First-principles data

[r2SCAN+rVV10] amorphous Se₃₈Te₃₅Sb₂₇ (remark: a learned potential made the glass): harmonic heat capacity (500 K) = 0.229 J/(g K), harmonic heat capacity (600 K) = 0.230 J/(g K)
[r2SCAN+rVV10] amorphous Se₅₅S₁₉Ge₁₅As₁₁ (remark: a learned potential made the glass): harmonic heat capacity (100 K) = 0.233 J/(g K), harmonic heat capacity (150 K) = 0.284 J/(g K), harmonic heat capacity (200 K) = 0.312 J/(g K), harmonic heat capacity (250 K) = 0.328 J/(g K), harmonic heat capacity (300 K) = 0.338 J/(g K), harmonic heat capacity (400 K) = 0.348 J/(g K)
[r²SCAN] amorphous B35Fe35Ni30 (remark: a learned potential made the glass): harmonic heat capacity (500 K) = 0.561 J/(g K), harmonic heat capacity (600 K) = 0.575 J/(g K)
[r²SCAN] amorphous Fe₆₀Co₂₄P₁₆ (remark: a learned potential made the glass): harmonic heat capacity (100 K) = 0.245 J/(g K), harmonic heat capacity (150 K) = 0.336 J/(g K), harmonic heat capacity (200 K) = 0.385 J/(g K), harmonic heat capacity (250 K) = 0.413 J/(g K), harmonic heat capacity (300 K) = 0.430 J/(g K), harmonic heat capacity (400 K) = 0.448 J/(g K)